crystal; space group; theory; resistivity times mean free path along worst axis [×10⁻¹⁶ Ω m²]
orthorhombic Bi2Au2Ca3; Cmmm; r²SCAN+rVV10; 33.8
hexagonal Zn6Y2Sr; P6/mmm; r²SCAN; 15.9